First-principles data

According to LAK, monoclinic indium aluminum oxide (InAlO₂) (Cm, no. 8) (remark: doubtful: it includes the strain energy of another functional's geometry) has an enthalpy of formation of -2.32 eV atom⁻¹.

At the GGA-PBEsol level, Ti3MoAlCo (Amm2) shows an enthalpy of formation of -0.31 eV atom⁻¹.